r²SCAN with HSE06 band edges gives a substitutional gold impurity at the hafnium site in ordered Hf0.5Zr0.5O2 [No. 4] (an ordered alloy, in the growth that favours it most, with chemical potentials relative to the elements of 0 eV for Au and -9.21 eV for Hf) (remark: not checked against measurements) a formation energy (charge +1, Fermi level at VBM) of 2.10 eV, a formation energy (charge 0, Fermi level at VBM) of 3.46 eV, a formation energy (charge -1, Fermi level at VBM) of 5.11 eV, a formation energy (charge -2, Fermi level at VBM) of 8.12 eV, a formation energy (charge -3, Fermi level at VBM) of 11.39 eV and a formation energy (EF = Eg/2) of 2.25 eV.
r²SCAN+rVV10 with HSE06 band edges predicts that a substitutional nitrogen impurity at the selenium site in ordered GeSe0.75S0.25 [No. 2] (an ordered alloy, on the 2i site with 3 Ge neighbours at a mean 2.56 Å, in the growth that favours it most, with chemical potentials relative to the elements of -1.03 eV for N and -0.48 eV for Se) (remark: the defect may not keep this charge in a larger cell; not checked against measurements) has a formation energy (charge +1, Fermi level at VBM) of 2.60 eV.
r²SCAN+rVV10 with HSE06 band edges gives interstitial platinum in galena (PbS) (in the growth that favours it most, with chemical potentials relative to the elements of -0.14 eV for Pt) (remark: a lower state may be missing; not checked against measurements) a formation energy (charge 0, Fermi level at VBM) of 1.36 eV and a formation energy (EF = Eg/2) of 1.36 eV.
r²SCAN with HSE06 band edges + a polaron self-interaction correction gives a substitutional potassium impurity at the scandium site in ordered Sc0.125Al0.875N [No. 8] (an ordered alloy, in the growth that favours it most, with chemical potentials relative to the elements of 0 eV for K and -3.33 eV for Sc) (remark: the host itself is unstable; the chemical potentials are unsure; not converged with the cell's size; not checked against measurements) a formation energy (charge -1, Fermi level at VBM) of 8.05 eV and a formation energy (EF = Eg/2) of 5.38 eV.
r²SCAN with HSE06 band edges gives a substitutional molybdenum impurity at the scandium site in cubic Sc2O3 [No. 206] (on the 8a site with 6 O neighbours at a mean 2.12 Å, in the growth that favours it most, with chemical potentials relative to the elements of 0 eV for Mo and -4.9 eV for Sc) (remark: the defect may not keep this charge in a larger cell; not checked against measurements) a formation energy (charge -3, Fermi level at VBM) of 17.22 eV.
r²SCAN+rVV10 with HSE06 band edges + a hydrogenic model with r²SCAN's band mass predicts that a substitutional lead impurity at the bismuth site in alpha-Bi2Se3 (in the growth that favours it most, with chemical potentials relative to the elements of -1.33 eV for Pb and -1.09 eV for Bi) (remark: not checked against measurements) has a formation energy (charge 0, Fermi level at VBM) of 0.61 eV.
r²SCAN with HSE06 band edges gives a substitutional phosphorus impurity at the selenium site in ordered Mg0.125Zn0.875Se [No. 216] (an ordered alloy, on the 16e site with 3 Zn + 1 Mg neighbours at a mean 2.47 Å, in the growth that favours it most, with chemical potentials relative to the elements of -0.4 eV for P and -1.5 eV for Se) (remark: not checked against measurements) a formation energy (charge +2, Fermi level at VBM) of 1.41 eV, a formation energy (charge +1, Fermi level at VBM) of 1.34 eV, a formation energy (charge -1, Fermi level at VBM) of 2.04 eV and a formation energy (EF = Eg/2) of 0.80 eV.
r²SCAN with HSE06 band edges predicts that a substitutional cadmium impurity at the yttrium site in YAG (Y3Al5O12) (in the growth that favours it most, with chemical potentials relative to the elements of -1.42 eV for Cd and -8.43 eV for Y) (remark: not checked against measurements) has a formation energy (charge -1, Fermi level at VBM) of 3.07 eV and a formation energy (EF = Eg/2) of -0.06 eV.
r²SCAN+rVV10 with HSE06 band edges predicts that a substitutional fluorine impurity at the arsenic site in ordered AlSb0.5As0.5 [No. 115] (an ordered alloy, in the growth that favours it most, with chemical potentials relative to the elements of -5.22 eV for F and -1.22 eV for As) (remark: not checked against measurements) has a formation energy (charge +2, Fermi level at VBM) of 1.79 eV, a formation energy (charge +1, Fermi level at VBM) of 2.32 eV, a formation energy (charge 0, Fermi level at VBM) of 2.50 eV and a formation energy (EF = Eg/2) of 2.50 eV.
r²SCAN with HSE06 band edges gives C on Sr's site in Aurivillius-phase SrBi2Ta2O9 [Cmc21] (in the growth that favours it most, with chemical potentials relative to the elements of -0.5 eV for C and -5.01 eV for Sr) (remark: not checked against measurements) a formation energy (charge +2, Fermi level at VBM) of -2.11 eV, a formation energy (charge 0, Fermi level at VBM) of 4.43 eV and a formation energy (EF = Eg/2) of 1.66 eV.
r²SCAN with HSE06 band edges predicts that interstitial manganese in rutile GeO2 [No. 136] (in the growth that favours it most, with chemical potentials relative to the elements of -1.44 eV for Mn) (remark: a lower state may be missing; not checked against measurements) has a formation energy (charge +2, Fermi level at VBM) of -0.85 eV and a formation energy (charge +1, Fermi level at VBM) of 1.99 eV.
r²SCAN with HSE06 band edges predicts that a substitutional lead impurity at the silicon site in sinoite (Si2ON2) (in the growth that favours it most, with chemical potentials relative to the elements of 0 eV for Pb and -1.69 eV for Si) (remark: not converged with the cell's size; not checked against measurements) has a formation energy (charge -1, Fermi level at VBM) of 9.43 eV.
r²SCAN+rVV10 with HSE06 band edges gives Ca on Bi's site in rhombohedral Bi2Te3 [R-3m] (in the growth that favours it most, with chemical potentials relative to the elements of -3.83 eV for Ca and -0.67 eV for Bi) (remark: not checked against measurements) a formation energy (charge +1, Fermi level at VBM) of 1.55 eV, a formation energy (charge -1, Fermi level at VBM) of 0.76 eV and a formation energy (EF = Eg/2) of 0.34 eV.
r²SCAN with HSE06 band edges gives interstitial copper in rhombohedral LaAlO3 [No. 167] (in the growth that favours it most, with chemical potentials relative to the elements of 0 eV for Cu) (remark: a lower state may be missing; not checked against measurements) a formation energy (charge +3, Fermi level at VBM) of -0.51 eV, a formation energy (charge +2, Fermi level at VBM) of 0.43 eV, a formation energy (charge +1, Fermi level at VBM) of 2.77 eV, a formation energy (charge 0, Fermi level at VBM) of 7.93 eV and a formation energy (EF = Eg/2) of 5.43 eV.
r²SCAN with HSE06 band edges gives Na on Si's site in Si2CN4 [Aea2] (with chemical potentials relative to the elements of -1.44 eV for Na and -2.98 eV for Si) (remark: the host itself is unstable; the chemical potentials are unsure; not converged with the cell's size; not checked against measurements) a formation energy (charge +2, Fermi level at VBM) of 4.23 eV, a formation energy (charge +1, Fermi level at VBM) of 5.16 eV, a formation energy (charge 0, Fermi level at VBM) of 6.01 eV, a formation energy (charge -1, Fermi level at VBM) of 7.85 eV and a formation energy (charge -2, Fermi level at VBM) of 10.33 eV.
r²SCAN+rVV10 with HSE06 band edges gives a substitutional gold impurity at the arsenic site in As2 Se3 [No. 12] (on the 4i site with 3 Se neighbours at a mean 2.47 Å, in the growth that favours it most, with chemical potentials relative to the elements of -0.18 eV for Au and -0.31 eV for As) (remark: a lower state may be missing; not checked against measurements) a formation energy (charge +2, Fermi level at VBM) of 0.55 eV, a formation energy (charge +1, Fermi level at VBM) of 0.93 eV, a formation energy (charge 0, Fermi level at VBM) of 1.00 eV, a formation energy (charge -1, Fermi level at VBM) of 1.49 eV, a formation energy (charge -2, Fermi level at VBM) of 1.73 eV and a formation energy (EF = Eg/2) of 0.67 eV.